First-principles data

compound; case; theory; remark; result
Hf(NEt2)4 adsorbed on Ru(0001), with a quarter layer of O in hcp hollows (2×2); molecular adsorption, coverage 0.57 nm⁻²; rev-vdW-DF2; -; shortest Hf(adsorbate)-O(surface) bond length 2.31 angstrom
HfCl4/α-cristobalite SiO2(101), surface groups: 2.4 OSiMe3 nm⁻² + 2.4 OH nm⁻²; molecular adsorption, coverage 0.61 nm⁻²; r2SCAN+rVV10; "distant slab atoms move, so it may depend on the cell's size; one of several forms of this termination"; "shortest Hf(adsorbate)-O(surface) bond length 2.27 angstrom; smallest H-acceptor separation among surface-donated O-H···Cl hydrogen bonds 2.36 angstrom; largest Hf-Cl bond length change upon adsorption 0.098 angstrom"
Hf(OtBu)4 adsorbed on TiN(111), with a full layer of O in the places of the next N, and H on one O in three; molecular adsorption, coverage 0.62 nm⁻²; rev-vdW-DF2; "an idealized termination; at best metastable, as a reacted form is lower in r2SCAN+rVV10"; shortest Hf(adsorbate)-O(surface) bond length 2.36 angstrom
Hf(NMe2)4 adsorbed on hydroxylated hexagonal La2O3(0001), with 10.0 OH per nm²; coverage 0.83 per nm², intact; r2SCAN+rVV10; "one of several forms of this termination; the surface is metastable, as it has a lower form"; "shortest Hf(adsorbate)-O(surface) bond length 2.19 angstrom; smallest H-acceptor separation among surface-donated O-H···N hydrogen bonds 1.78 angstrom; largest Hf-N bond length change upon adsorption 0.238 angstrom; largest C-N bond length change upon adsorption -0.015 angstrom; largest C-H bond length change upon adsorption 0.013 angstrom"
Hf(NEtMe)4 adsorbed on Mo(110), with half a layer of O in threefold hollows (2×1); molecular adsorption, coverage 0.55 nm⁻²; rev-vdW-DF2; at best metastable, as a reacted form is lower in r2SCAN+rVV10; shortest Hf(adsorbate)-O(surface) bond length 2.23 angstrom
Hf(NMe2)4 adsorbed on amorphous InGaZnO4 with 6.9 OH per nm²; coverage 0.86 per nm², intact; r2SCAN+rVV10; "one small patch, and a learned potential made the glass; the surface is metastable, as it has a lower form"; "shortest Hf(adsorbate)-O(surface) bond length 2.16 angstrom; shortest N(adsorbate)-Ga(surface) bond length 1.99 angstrom; smallest H-acceptor separation among surface-donated O-H···N hydrogen bonds 1.83 angstrom; largest Hf-N bond length change upon adsorption 0.223 angstrom; largest C-N bond length change upon adsorption 0.025 angstrom"
HfBr4 on W(110) precovered with 0.5 ML O in threefold hollow sites, (2×1) cell; molecular adsorption, coverage 0.88 nm⁻²; vdW-DF2; partly dissociated, with a bond stretched by over 18%; shortest Hf(adsorbate)-O(surface) bond length 2.12 angstrom
HfCp(NMe2)3 adsorbed on bare β-Ga2O3(010); molecular adsorption, coverage 0.73 nm⁻²; r2SCAN+rVV10; "partly dissociated, with a bond stretched by over 18%; the surface is metastable, as it has a lower form; a bond of the surface opens"; "shortest Hf(adsorbate)-O(surface) bond length 2.09 angstrom; shortest N(adsorbate)-Ga(surface) bond length 1.96 angstrom; largest Hf-N bond length change upon adsorption 0.509 angstrom; largest Hf-C bond length change upon adsorption 0.108 angstrom; largest C-N bond length change upon adsorption 0.057 angstrom"
Hf(OMe)4 adsorbed on hydroxylated monoclinic HfO2(-111), with 2.3 terminal OH and 2.3 bridging OH per nm²; molecular adsorption, coverage 0.76 nm⁻²; r2SCAN+rVV10; a bond of the surface opens; "shortest Hf(adsorbate)-O(surface) bond length 2.06 angstrom; shortest O(adsorbate)-Hf(surface) bond length 2.12 angstrom; shortest H-bond distance r(H···O), surface-donated 1.68 angstrom; largest Hf-O bond length change upon adsorption 0.256 angstrom; largest C-O bond length change upon adsorption 0.031 angstrom"
HfCp(NMe2)3 adsorbed on Ir(111), with a quarter layer of O in fcc hollows (2×2); molecular adsorption, coverage 0.98 nm⁻²; rev-vdW-DF2; -; shortest Hf(adsorbate)-O(surface) bond length 2.28 angstrom
Hf(OiPr)4 adsorbed on amorphous Al2O3 with 7.2 OH per nm²; molecular adsorption, coverage 0.45 nm⁻²; r2SCAN+rVV10; "one small patch, and a learned potential made the glass; the surface is metastable, as it has a lower form"; "shortest Hf(adsorbate)-O(surface) bond length 2.39 angstrom; shortest O(adsorbate)-Al(surface) bond length 1.84 angstrom; largest Hf-O bond length change upon adsorption 0.333 angstrom; largest C-O bond length change upon adsorption 0.029 angstrom"
HfI4 adsorbed on 4H-SiC(0001) with monolayer OH termination of the top Si atoms; molecular adsorption, coverage 1.02 nm⁻²; r2SCAN+rVV10; an idealized termination; "shortest Hf(adsorbate)-O(surface) bond length 2.29 angstrom; smallest H-acceptor separation among surface-donated O-H···I hydrogen bonds 2.34 angstrom; largest Hf-I bond length change upon adsorption 0.276 angstrom"
Hf(NMe2)4 adsorbed on hydroxylated wurtzite ZnO(10-10), with 3.0 terminal OH, 3.0 bridging OH and 3.0 H2O per nm²; molecular adsorption, coverage 0.75 nm⁻²; r2SCAN+rVV10; at best metastable, as a reacted form is lower in r2SCAN+rVV10; "shortest Hf(adsorbate)-O(surface) bond length 2.19 angstrom; smallest H-acceptor separation among surface-donated O-H···N hydrogen bonds 1.55 angstrom; largest Hf-N bond length change upon adsorption 0.109 angstrom; largest C-N bond length change upon adsorption 0.019 angstrom; largest C-H bond length change upon adsorption -0.012 angstrom"
HfBr4 adsorbed on bare α-MoO3(010); coverage 0.77 per nm², intact; r2SCAN+rVV10; -; "shortest Hf(adsorbate)-O(surface) bond length 2.35 angstrom; largest Br-Hf bond length change upon adsorption 0.034 angstrom"
adsorption system of HfF4 on hydroxylated TiO2(001) (anatase), 4.7 terminal OH nm^-2; molecular adsorption, coverage 0.78 nm⁻²; r2SCAN+rVV10; the real surface's reconstruction is left out; "shortest Hf(adsorbate)-O(surface) bond length 2.14 angstrom; shortest F(adsorbate)-Ti(surface) bond length 1.97 angstrom; largest Hf-F bond length change upon adsorption 0.284 angstrom"
Hf(OiPr)4 adsorbed on Si(100)-(2×1), with one OH and one H on each dimer, and every OH on the same side of the row; molecular adsorption, coverage 0.42 nm⁻²; r2SCAN+rVV10; -; "shortest Hf(adsorbate)-O(surface) bond length 2.35 angstrom; shortest H-bond distance r(H···O), surface-donated 1.61 angstrom; largest Hf-O bond length change upon adsorption 0.078 angstrom; largest C-O bond length change upon adsorption 0.020 angstrom"